First-principles data

According to MS1, TaMo2N [Cmmm] has a formation energy of -0.17 eV atom⁻¹.